Crystal; Space group; Theory; Result
Li4Pa3S8; C2; DFT-r2SCAN; "conduction-band effective mass along b 26 m_0; effective electron mass at 26° to the ab-plane normal 40 m_0"
MoIr2Ge3; Pmc21; DFT-r2SCAN; N(EF) including spin-orbit coupling 0.71 per eV per atom
Y2SnI2; R-3m; r2SCAN+rVV10; formation energy -1.3 eV per atom
Y6As2TeSe3; C2/m; r2SCAN+rVV10; worst-axis ρ0λ 32.6 ×10⁻¹⁶ Ω m²
Sc3As2; Pnma; DFT-r2SCAN; "worst-axis ρ0λ 50.3 ×10⁻¹⁶ Ω m²; transport spin polarisation 38 %"
YHfRh; Pnma; DFT-r2SCAN; density of states at the Fermi level 0.81 per eV per atom
Y2Pt4GaAl3; P-4m2; DFT-r2SCAN; "bare Drude plasma energy 4.09 eV; minimum unscreened ħω_p over polarizations 2.63 eV; lowest plasmon frequency 15.85 eV; −ε′/ε″ (633 nm) 0.53; solar absorptance of an opaque sample 37 %; visible transmittance T_vis at a film thickness of 10 nm 36 %"
BaCu3InS4; Ama2; r2SCAN shifted to the HSE06 gap; "na(589 nm) 2.93; index of refraction along b at a wavelength of 589 nm 2.78; real part of the refractive index for E ∥ c at 589 nm 2.80"